{"formula": "amorphous InGaZnO4 with a low mass density of 5.24 g cm⁻³", "case": "Zn atom (bonded to 4 O; 3.86 Å from the defect) at an O vacancy holding one H (charge -1; as H on metal; the missing O was bonded to 1 In, 1 Ga and 1 Zn; nearest metals In at 1.5 Å, Ga at 1.7 Å, Zn at 1.9 Å, Zn at 3.4 Å and Zn at 3.4 Å)", "xc": "HSE06 on r²SCAN geometries", "remark": "such values missed their lab check; a learned potential made the glass; metals trap two of the electrons, and in HSE06 such forms are almost never as stable as charge +1", "nuclear quadrupole coupling constant C_Q of ⁶⁷Zn [MHz]": -23.3}